DFT results

We ran TM on trigonal Pt2CdGa2 in P-3m1 (remark: doubtful: the cell isn't fully relaxed) and found that its D(E) averaged from about 0.2 eV below to about 0.2 eV above EF is 0.360 states/eV per atom.

When trigonal Zr3S5Te in P31m is calculated with MACE-MPA-0 (machine-learned potential) (remark: doubtful: it includes the strain energy of another functional's geometry), the formation energy per atom is -1.40 eV per atom.

When B7N5P2 in I-4m2 is calculated with hybrid DFT (HSE06), the calculated lowest direct band-gap energy E_dir is 2.046 eV.

When cubic HfCu3S4 in P-43m is calculated with HSEsol, the calculated E_gap is 0.00 eV.

We ran hybrid DFT (HSE06) on rhombohedral Ga3Al2PAs4 in R3m ([11-20] axis strained by -2.4%, remaining dimensions unchanged) and found that its avg. NN distance rNN is 2.406 Å, its shortest Al–neighbor distance in the first coordination shell is 2.421 Å and its longest Al bond length in the first coordination shell is 2.450 Å.

When rhombohedral Sn3GeSi in R3m is calculated with DFT (PBEsol), the formation energy per atom is 0.09 eV per atom.

When monoclinic CaZn2Ge2 in C2/m is calculated with hybrid DFT (HSE06) (remark: doubtful: it includes the strain energy of another functional's geometry), the formation energy per atom is -0.34 eV per atom.

When monoclinic Au4SnSiS6 in Cm is calculated with HISS (remark: doubtful: it relaxed to a cell whose proportions differ from the given one's by over 8%), the atomic volume is 27.7 Å³/atom.